When K₂Al₂SeSTe₂ (space group C2, no. 5) is calculated with r²SCAN, the GH is 11.08 GPa, the Young's modulus (Voigt–Reuss–Hill average) is 29.11 GPa, the νH is 0.314, the polycrystalline longitudinal sound velocity is 3.541 km/s, the transverse acoustic velocity vT in polycrystalline form is 1.845 km/s and the θD^el is 194.1 K.
We ran PET-OMAD-S (machine-learned potential) on Al₄InGaN₂As₄ (space group Cm, no. 8) (remark: doubtful: the cell and its end members may not have kept one structure) and found that its mixing enthalpy with respect to Cm In₅GaN₂As₄ and Cm Al₅GaN₂As₄ is 21.66 meV/atom.
When Mg_In in In₂MnTeO₈ (space group Cmmm, no. 65) (site fraction 1/4) is calculated with r2SCAN+rVV10, the substitutional energy is -0.86 eV.
We ran PBEsol on the (1 1 0) facet of AuAg₄ (space group I4/mmm, no. 139) (4.1 Å thin film) and found that its N(E) within ~0.2 eV of EF is 0.353 states/eV per atom.
When Mg₂PdAu₈ (space group C2/m, no. 12) is calculated with PET-OMAD-S (machine-learned potential) (remark: without LO-TO splitting), the top zone-centre optical mode is 247 cm⁻¹.
When Pb₂Ti₃O₈ (space group C2/m, no. 12) is calculated with PBEsol, the bulk modulus B0 is 95 GPa.
We ran HSEsol on the (110) surface of ReGaSi (space group P4/nmm) (4.5 Å film) and found that its work function Φ is 4.53 eV.
We ran vdW-DF2 on the (1 0 0) facet of BaIrPdIn₂ (space group P4/nmm, no. 129) (7.0 Å thin film) and found that its N(E) within ~0.2 eV of EF is 0.668 states/eV per atom.